{"formula": "In6Pd6Ca", "sg": "C2/m, No. 12", "case": "neutral Ca on the In site (Ca_In) (6-fold site), 26-site supercell", "xc": "r2SCAN+D3(BJ)+SOC", "average DOS within approximately ±0.4 eV of the Fermi level [states/eV per atom]": 0.446}
{"formula": "HfZrSnS6", "case": "Bi substituting for Sn in a sheet, 1 in 4", "xc": "r2SCAN meta-GGA", "a-axis length [Å]": 6.408, "thickness between the outermost atoms [Å]": 2.945, "average bond length at the dopant site (6 nearest neighbors) [Å]": 2.707, "change in the in-plane area per atom [%]": 1.072}
{"formula": "MnBaO3", "sg": "R3m, No. 160", "case": "N atom occupying an O lattice site (N_O) (site 3 of 3), 1/18 substitution", "xc": "r2SCAN meta-GGA", "remark": "doubtful", "a-axis length [Å]": 5.677, "c-axis lattice parameter [Å]": 20.91, "average bond length at the dopant site (2 nearest neighbors) [Å]": 1.859, "volume change per atom [%]": 0.531}
{"formula": "SnGe3", "sg": "P-1, No. 2", "case": "Pb atom occupying a Sn lattice site (Pb_Sn) (next to 2 Ge and 2 Sn), 1/8 substitution", "xc": "BEEF-vdW", "remark": "doubtful: it includes the strain energy of another functional's geometry", "substitution energy E_sub [eV]": 0.5}
{"formula": "(001)-oriented inverse trirutile V2WO6 surface", "case": "17.2-Å-thick slab", "xc": "DFT (PBEsol)", "remark": "doubtful: the cells may differ in a second way, such as a distortion that only some of them made, so their differences needn't come from the stated change", "surface formation energy [J/m^2]": 1.2}
{"formula": "Zn3SrBa2O6", "sg": "C2, No. 5", "xc": "r2SCAN meta-GGA", "mh* (harmonic average over directions) [m_e]": 2.250, "Hill shear modulus [GPa]": 35.93, "Young's modulus E in the Hill approximation [GPa]": 95.68, "mixing energy relative to BaZnO2 and SrZnO2 in the P3121 structure [meV per atom]": 1.793, "Poisson's ratio νH in the Hill approximation": 0.332, "longitudinal wave speed cL in a polycrystal [km s⁻¹]": 5.051}
{"formula": "TiTa2V3C3", "sg": "P3m1", "case": "Fe substituting for V (site 1 of 3), 1 in 12", "xc": "rMS-RPBEl", "remark": "doubtful: it includes the strain energy of another functional's geometry", "substitution energy E_sub [eV]": 1.1}
{"formula": "Ag4Au5", "sg": "I4/mmm, No. 139", "case": "Hg atom occupying an Au lattice site (Hg_Au) (next to 4 Ag and 8 Au), 1/15 substitution", "xc": "r2SCAN+D3(BJ)", "remark": "doubtful", "substitution energy E_sub [eV]": 0.3}
{"formula": "NbNa3Se4", "sg": "I-43m, No. 217", "xc": "PBEsol+DMFT", "maximum dynamically screened moment of a d shell in the paramagnetic state [μ_B]": 0.000, "max. instantaneous d moment [μ_B]": 1.656}
{"formula": "(100)-oriented Ru2ScKO6 surface", "sg": "Imm2, No. 44", "case": "11.3-Å-thick slab", "xc": "BEEF-vdW", "remark": "doubtful: it includes the strain energy of another functional's geometry", "surface formation energy [J/m^2]": 0.9}
{"formula": "H2AlCl5", "sg": "P1, No. 1", "xc": "r2SCAN+D3(BJ)", "conduction-band effective mass [m_e]": 0.51}
{"formula": "zincblende BeSe", "sg": "F-43m, No. 216", "case": "Fe atom occupying a Be lattice site (Fe_Be), 1/27 substitution", "xc": "r2SCAN meta-GGA", "total magnetization of the cell [μ_B]": 4.001, "largest single-site spin moment (m_max) [μ_B]": 3.378}
{"formula": "Mg4PtCu", "sg": "I422", "xc": "r2SCAN meta-GGA", "a-axis length [Å]": 6.404, "c-axis lattice parameter [Å]": 5.310}
{"formula": "TaHf2Se4Te2", "sg": "P3m1, No. 156", "case": "neutral vacancy on the Se sublattice (V_Se) (site 3 of 4), 36-atom supercell, elemental reference states", "xc": "r2SCAN meta-GGA", "remark": "doubtful: it includes the strain energy of another functional's geometry", "formation enthalpy [eV]": 4.0}
{"formula": "Ti2NbSi2C5", "sg": "P3m1, No. 156", "case": "Ge atom occupying a Si lattice site (Ge_Si) (site 1 of 2), 1/8 substitution", "xc": "HSE06 hybrid DFT", "substitution energy E_sub [eV]": 1.2}
{"formula": "Ru6WTa", "sg": "P4/mmm, No. 123", "xc": "DFT-LDA", "average DOS within approximately ±0.4 eV of the Fermi level [states/eV per atom]": 1.025}
{"formula": "(001)-oriented AuPd2 surface", "sg": "C2/c, No. 15", "case": "9.2-Å-thick slab", "xc": "DFT (PBEsol)", "work function Φ [eV]": 5.5}
{"formula": "(010)-oriented Sn5MgTe6 surface", "sg": "C2/m, No. 12", "case": "13.2-Å-thick slab", "xc": "vdW-DF3-opt1", "electron affinity (EA) [eV]": 4.2}
{"formula": "(101)-oriented Bi3Pd4 surface", "sg": "I4/mmm, No. 139", "case": "10.4-Å-thick slab", "xc": "HSE03", "work function Φ [eV]": 4.3}
{"formula": "perovskite GaYO3", "case": "Ba atom occupying an Y lattice site (Ba_Y), 1/8 substitution", "xc": "r2SCAN+rVV10", "total magnetization of the cell [μ_B]": 1, "largest single-site spin moment (m_max) [μ_B]": 0.228}
{"formula": "La2WN4", "sg": "Fddd", "xc": "DFT (PBEsol)", "mh* (harmonic average over directions) [m_e]": 1.284, "Hill shear modulus [GPa]": 35.92, "Young's modulus E in the Hill approximation [GPa]": 98.08, "Poisson's ratio νH in the Hill approximation": 0.365, "longitudinal wave speed cL in a polycrystal [km s⁻¹]": 4.784}
{"formula": "ZnCdGeO4", "sg": "Cmcm, No. 63", "case": "neutral Zn on the Cd site (Zn_Cd), 28-site supercell", "xc": "r2SCAN0", "theoretical largest energy gap near the Fermi level [eV]": 4.277, "theoretical occupied-unoccupied gap [eV]": 4.277}
{"formula": "(11-20)-oriented LuCsTe2 surface", "sg": "R-3m, No. 166", "case": "6.6-Å-thick slab", "xc": "r2SCAN+SOC", "remark": "doubtful: it includes the strain energy of another functional's geometry", "surface formation energy [J/m^2]": 0.4}
{"formula": "(110)-oriented BiNiO4 surface", "sg": "I41md, No. 109", "case": "4.7-Å-thick slab", "xc": "WC", "largest single-site spin moment (m_max) [μ_B]": 0.697}
{"formula": "MgCN2", "sg": "P63/mmc", "xc": "PBEsol0", "theoretical largest energy gap near the Fermi level [eV]": 5.720, "theoretical occupied-unoccupied gap [eV]": 5.720}
{"formula": "(110)-oriented KRb4F5 surface", "sg": "I4/m, No. 87", "case": "12.4-Å-thick slab", "xc": "HISS", "theoretical minimum direct band gap [eV]": 7.197}
{"formula": "GeBi2Se4", "sg": "R-3m, No. 166", "case": "2D sheet, 1-layer-thick film", "xc": "HSE06 hybrid DFT", "theoretical band gap [eV]": 1.3}
{"formula": "Rh4Ni3PtGe4", "sg": "P-43m", "xc": "HSE06 hybrid DFT", "atomic volume [A^3/atom]": 15}
{"formula": "Ti3C2Si MAX phase", "case": "Pt atom occupying a Ti lattice site (Pt_Ti) (3-fold site), 1/24 substitution", "xc": "DFT (PBEsol)", "substitution energy E_sub [eV]": 2.9}
{"formula": "L12 Rh3Ta", "case": "Re atom occupying a Ta lattice site (Re_Ta), 1/8 substitution", "xc": "HSE06 hybrid DFT", "average DOS within approximately ±0.4 eV of the Fermi level [states/eV per atom]": 0.409}
{"formula": "Au4NpLaGe4", "sg": "Cmmm, No. 65", "xc": "MACE-MPA-0 (machine-learned potential)", "E_f [eV atom⁻¹]": -0.4}
{"formula": "In3Zr3Sc", "sg": "P63/m, No. 176", "xc": "r2SCAN+rVV10", "E_f [eV atom⁻¹]": -0.3}